First-principles data

According to r2SCAN, the (100) surface of Co8Pt16BP3 in P4mm has a ΔE_ads(NH3) at the r²SCAN level of -1.16 eV.